Calculated properties

Calculations on lithium at the indium position ($\mathrm{Li_{In}}$) in bixbyite In$_2$O$_3$ (6-fold O-coordinated In site, mean distance 2.19 Å, total magnetic moment 1 μB for q = +1 and 0 μB for q = 0) with r2SCAN (remark: the same atoms are lower as another defect; this method missed its lab check) yield a transition level above valence band (+1/0) of 0.54 eV and a transition level below conduction band (+1/0) of 1.13 eV.
Calculations on boron at the fluorine position ($\mathrm{B_{F}}$) in fluorite CaF$_2$ with HSE06 (remark: a charge may not be stable; the host's gap may be too narrow) yield a transition level above valence band (+2/+1) of 6.44 eV, a transition level below conduction band (+2/+1) of 3.01 eV, a transition level above valence band (+1/0) of 6.50 eV, a transition level below conduction band (+1/0) of 2.95 eV, a transition level above valence band (-2/-4) of 9.35 eV and a transition level below conduction band (-2/-4) of 0.10 eV.
Calculations on free-standing monolayer 2H-MoS$_2$ with V replacing Mo beside a missing S atom with r2SCAN+rVV10+SOC (remark: such values missed their lab check) yield a transition level above valence band (+1/0) of -0.23 eV, a transition level below conduction band (+1/0) of 1.96 eV, a transition level relative to the vacuum level (+1/0) of -6.35 eV, a transition level above valence band (0/-1) of 0.77 eV, a transition level below conduction band (0/-1) of 0.96 eV and a transition level relative to the vacuum level (0/-1) of -5.35 eV.
With r2SCAN+rVV10, we obtain for substrate-free 1L 2H-WSe$_2$ with one Bi adatom (remark: the carrier is lower when delocalised; such values missed their lab check) a transition level above valence band (0/-1) of 2.07 eV, a transition level below conduction band (0/-1) of -0.36 eV and a transition level relative to the vacuum level (0/-1) of -3.28 eV.